Simulation summary

Ba8InRh7F40 (space group P-1) by DFT (r2SCAN) -> cell volume per atom 14.4 Å³/atom